First-principles data

IrO2 (P42/mnm), Ar migration by the interstitial mechanism; r2SCAN meta-GGA (remark: not checked against measurements; the small cell strains the saddle, raising its energy); activation barrier for 3D migration neglecting zero-point vibrational energy: 2.67 eV; E$_m$ (3D diffusion, with ZPE): 2.66 eV